Computed values

Task: estimate the PBEsol+D3(BJ) result for Cs2RbKClF3 in Pm.
Answer: E_mix (ref. Cs₂RbKF₄ and Cs₂RbKCl₄, both P2/m) 49.42 meV/atom

Task: estimate the PBEsol+D3(BJ) result for monoclinic Cs₂RbKCl₂F₂ in No. 10 (remark: doubtful: the cell and its end members may not have kept one structure).
Answer: E_mix (ref. Cs₂RbKF₄ and Cs₂RbKCl₄, both P2/m) 114.9 meV/atom